Formula & Space group & System & Method & Work function [eV] & experiment \\
\hline
CSb3Zr5 & No. 193 & (0001)-oriented surface & r²SCAN & 3.26 & - \\
theta-Ni2Si & - & (10-13)-oriented surface, treated as non-magnetic & PBEsol & 4.85 & Ni2Si (Pnma): work function = 4.79 eV (polycrystal) \\